Computed values

Within LDA, Ca2PbBr6 (C2/m) is found to have a hole mass (harmonic mean over directions) of 1.609 m_e. Bi substituting for Ti (site 2 of 2) in TaTi2SnSe8 (P3m1) (16.7% Bi) was studied in r²SCAN+D3(BJ), where its lattice constant a equals 3.656 Å, its lattice constant c equals 24.54 Å, its mean distance from the doped site to its 6 nearest neighbours equals 2.836 Å and its change in volume per atom equals 2.779 %. A neutral missing In atom (site 1 of 2) in InGaAlP3 (Pm, no. 6) (supercell size: 24 atoms, reference: pure elements) was studied in PET-OMAD-S (machine-learned potential), where its formation energy equals 3.94 eV. Within PBEsol, a neutral missing Sb atom in Ti6PdSb2 (P31m, no. 157) (supercell size: 27 atoms, reference: pure elements) is found to have a formation energy of 4.07 eV. Within PBEsol, Ta2AlO6 (P42/mnm, no. 136) is found to have a lowest optical phonon at the zone centre (negative if imaginary) of -56.69 cm⁻¹. Within r2SCAN, SrCa2CuF8 (P-1) is found to have a largest spin moment on one atom of 0.776 μB. The (110) surface of MgSnBi2 (I-42d) (11.9 Å film) was studied in PBEsol, where its ionization potential equals 4.41 eV. Within SOGGA, the MnFe2Co3 (010) surface (Cmmm, no. 65) (8.0-Å-thick slab) is found to have a calculated band gap of 0.00 eV.